- bare Ru(0001), tetrakis(dimethylamido)hafnium adsorbed on a full inhibitor layer of hexafluoroacetylacetone (enol) (bound by Hhfac → C5HO2F6* + ½ H2; 2.5 per nm²), 1.57 nm² cell, gas at 10 Pa: transition-state theory on rev-vdW-DF2//r2SCAN+rVV10 (remark: not checked against measurements; with estimated vibrations) base-10 logarithm of the equilibrium fractional coverage of the intact adsorbate at 250 °C, without reactions -9.1
- OH-terminated amorphous TiO$_2$ (4.1 OH nm⁻²), tricarbonyl(trimethylenemethane)ruthenium adsorbed on a full inhibitor layer of 3-hexyne (bound by hexyne + H* → C6H11*; 2.7 per nm²), less one molecule per cell,, 1.46 nm² supercell, gas pressure 10 Pa: transition-state theory on r2SCAN+rVV10 (remark: not checked against measurements; one patch of a glass that a learned potential made; with estimated vibrations) base-10 logarithm of the equilibrium fractional coverage of the intact adsorbate at 250 °C, without reactions -7.6